First-principles data

LAK gives HfSnTe3S in Pm a density of states within about 0.4 eV of the Fermi energy of 0.215 states/eV per atom.